Computed values

1. thallium gallium diselenide (TlGaSe2) (#140), (100) surface plane, t_film = 15.6 Å: HSE06@PBE calculated minimum direct band gap 0.958 eV
2. CdSn2O3 (#12), (100) surface plane, t_film = 13.7 Å: PBE0@PBE calculated minimum direct band gap 2.693 eV
3. Re3S4Cl (P-1), sheet, 2 layers: PBE calculated minimum direct band gap 1.441 eV
4. CsCNS (#62), (100) surface plane, t_film = 4.0 Å: HSE06@PBE calculated minimum direct band gap 5.182 eV
5. chalcopyrite AGS (#122): PBE0@PBE calculated minimum direct band gap 2.755 eV [measured: band gap = 2.73 eV (chalcopyrite, 300 K)]
6. ordered MgS0.6Se0.4 (#8): PBE calculated minimum direct band gap 2.894 eV
7. Al4As3Sb (R3m), (11-20) surface, 10.4 Å film: HSE06 calculated minimum direct band gap 1.540 eV
8. antifluorite Li2S (Fm-3m), (111) surface, 13.1 Å film: HSE06@PBE calculated minimum direct band gap 4.399 eV